First-principles data

formula; space group; case; theory; remark; result
α-quartz silicon(IV) oxide; P3221; technetium incorporated on the silicon sublattice (Tc(Si)), M_tot = 2 μ_B at q = +1, M_tot = 1 μ_B at q = 0; HISS; "the spin is unsure; such values missed their lab check"; "relaxation energy in charge state +1, from the equilibrium geometry of charge state 0 1.25 eV; Huang–Rhys factor in charge state +1, starting from the geometry of charge state 0 31; effective phonon energy at charge +1, +1/0 configuration coordinate 32 meV; relaxation energy in charge state 0, from the equilibrium geometry of charge state +1 1.25 eV; Huang–Rhys factor in charge state 0, starting from the geometry of charge state +1 28; effective phonon energy at charge 0, +1/0 configuration coordinate 36 meV"
beta-gallium sesquioxide; C2/m; sulfur incorporated on the oxygen sublattice neighboring the gallium vacancy (S(O)–V(Ga)), with the Ga site 4-coordinated by O (⟨d⟩ = 1.84 Å) and the O site 3-coordinated by Ga (⟨d⟩ = 1.91 Å), net spin moment 0 μ_B at q = -1, 1 μ_B at q = -2, q = -1 metastable; HISS; "the same atoms are lower as another defect; a lower electronic state was found; one charge is never the lowest (negative U); from an extrapolated curve; such values missed their lab check"; relaxation energy in charge state -2, from the equilibrium geometry of charge state -1 3.59 eV
4H-carborundum; -; magnesium incorporated on the silicon sublattice neighboring a fluorine interstitial defect (Mg(Si)–F(i)), quasi-cubic Si site, spin moment 2 μB in charge state +1 and 1 μB in charge state 0; DFT (r2SCAN); "the spin is unsure; such values missed their lab check"; "relaxation energy in charge state +1, from the equilibrium geometry of charge state 0 0.27 eV; Huang–Rhys factor in charge state +1, starting from the geometry of charge state 0 8.6; effective phonon energy at charge +1, +1/0 configuration coordinate 23 meV; relaxation energy in charge state 0, from the equilibrium geometry of charge state +1 0.30 eV; Huang–Rhys factor in charge state 0, starting from the geometry of charge state +1 7.9; effective phonon energy at charge 0, +1/0 configuration coordinate 29 meV"
alpha-aluminum(III) oxide; -; zinc incorporated on the aluminum sublattice neighboring a hydrogen interstitial defect (Zn(Al)–H(i)), N↑ − N↓ equivalent to 0 μB at q = 0 and 1 μB at q = -1, higher-lying local minimum at q = -1; DD-r²SCAN; "one charge is never the lowest (negative U); such values missed their lab check"; relaxation energy in charge state 0, from the equilibrium geometry of charge state -1 4.96 eV
wurtzite aluminium nitride; -; aluminum-on-nitrogen antisite (Al(N)), N↑ − N↓ equivalent to 1 μB at q = +3 and 0 μB at q = +2, higher-lying local minimum at q = +2; HISS; "one charge is never the lowest (negative U); such values missed their lab check"; "relaxation energy in charge state +3, from the equilibrium geometry of charge state +2 0.90 eV; Huang–Rhys factor in charge state +3, starting from the geometry of charge state +2 18; effective phonon energy at charge +3, +3/+2 configuration coordinate 44 meV; relaxation energy in charge state +2, from the equilibrium geometry of charge state +3 0.91 eV; Huang–Rhys factor in charge state +2, starting from the geometry of charge state +3 18; effective phonon energy at charge +2, +3/+2 configuration coordinate 45 meV"
polar orthorhombic hafnium(IV) oxide; Pca21; zirconium incorporated on the hafnium sublattice (Zr(Hf)), M_tot = 0 μ_B at q = 0, M_tot = 1 μ_B at q = -1; DD-r²SCAN; such values missed their lab check; "relaxation energy in charge state 0, from the equilibrium geometry of charge state -1 1.02 eV; Huang–Rhys factor in charge state 0, starting from the geometry of charge state -1 21; effective phonon energy at charge 0, 0/-1 configuration coordinate 41 meV; effective phonon energy at charge -1, 0/-1 configuration coordinate 38 meV; spectral width of the emission at T = 0 K (h⁺ capture, initial q = -1) 0.56 eV"
diamond cubic Si; Fd-3m; B on Si's site next to Ga on Si's site, net spin 0 μB at charge 0 and 1 μB at charge -1; hybrid DFT (HSE06); "the spin is unsure; from an extrapolated curve; such values missed their lab check"; "relaxation energy in charge state 0, from the equilibrium geometry of charge state -1 0.20 eV; Huang–Rhys factor in charge state 0, starting from the geometry of charge state -1 16"
monoclinic ZrO2; P21/c; Ag on Zr's site, net spin 1 μB at charge 0 and 0 μB at charge -1; HISS; "one charge is never the lowest (negative U); the same atoms are lower as another defect; such values missed their lab check"; "relaxation energy in charge state 0, from the equilibrium geometry of charge state -1 1.48 eV; Huang–Rhys factor in charge state 0, starting from the geometry of charge state -1 37; effective phonon energy at charge 0, 0/-1 configuration coordinate 36 meV; relaxation energy in charge state -1, from the equilibrium geometry of charge state 0 1.57 eV; Huang–Rhys factor in charge state -1, starting from the geometry of charge state 0 37; effective phonon energy at charge -1, 0/-1 configuration coordinate 38 meV"
β-trisilicon tetranitride; -; germanium incorporated on the silicon sublattice neighboring a hydrogen interstitial defect (Ge(Si)–H(i)), M_tot = 0 μ_B at q = +1, M_tot = 1 μ_B at q = 0; DD-r²SCAN; "it has rearranged away from the named sites; one charge is never the lowest (negative U); such values missed their lab check"; relaxation energy in charge state +1, from the equilibrium geometry of charge state 0 3.32 eV
wurtzite gallium mononitride; -; beryllium incorporated on the gallium sublattice neighboring magnesium incorporated on the gallium sublattice (Be(Ga)–Mg(Ga)), M_tot = 0 μ_B at q = 0, M_tot = 1 μ_B at q = -1; DFT (r2SCAN); "one charge is never the lowest (negative U); the spin is unsure; one charge would lose its carrier to a band; from an extrapolated curve; such values missed their lab check"; "relaxation energy in charge state 0, from the equilibrium geometry of charge state -1 0.23 eV; relaxation energy in charge state -1, from the equilibrium geometry of charge state 0 3.46 eV"
InGaZnO4; P2/m; Al on Zn's site next to a vacancy of Zn, with its cations ordered, net spin 1 μB at charge +2 and 0 μB at charge +1; DFT (r2SCAN); "one charge is never the lowest (negative U); from an extrapolated curve; such values missed their lab check"; "relaxation energy in charge state +2, from the equilibrium geometry of charge state +1 1.00 eV; Huang–Rhys factor in charge state +2, starting from the geometry of charge state +1 32"